{"compound": "(101) surface of α-cristobalite SiO2 with a single-silanol density of 4.9 nm⁻²", "system": "C atom (in C5H9N2, which has no bond to the surface; bonded to 3 H and N; one of 2 alike) of reacted 1,3-dimethylimidazol-2-ylidene (turned into C5H9N2 (with H from the slab, with no bond to the surface)), coverage 0.61 per nm²", "method": "r2SCAN on r2SCAN+rVV10 geometries", "remark": "other products may be lower", "Bader charge on C in the ground state [e]": 0.33, "QTAIM charge of C in the presence of the core hole, including the hole's charge [e]": -0.77, "increase in the adsorbate's Bader electron population with the core hole (an overestimate of the charge transfer)": 0.08, "peak-to-peak variation of the initial-state carbon 1s shift among like atoms [eV]": 0.27}